Computed values

OH-terminated amorphous SiO2 (4.1 OH nm⁻²), reaction O-H* + PH2(tBu) → O-PH2* + isobutane (PH2(tBu) = (tert-butyl)phosphine), supercell area of 1.45 nm² | r2SCAN+rVV10 (remark: one patch of a glass that a learned potential made; the slab has a lower form) | d(P–O) of the new bond in the product: 1.64 Å